Simulation summary

## SiMe3(NHSiMe3) adsorbed on amorphous HfO2 with 6.7 F per nm², adsorbed without dissociation, 0.84/nm²
ωB97M-V//r²SCAN+rVV10 results
remark: not checked against measurements; one small patch, and a learned potential made the glass; the surface is metastable, as it has a lower form
binding energy to the surface (negative if bound): -1.65 eV

## ordered Ga0.875Al0.125As (F-43m), point defect In(Ga), ordered alloy, 24g site, 4 As neighbours at a mean 2.46 Å
r²SCAN results
indium Bader net charge at a total defect charge of 0: 0.83 e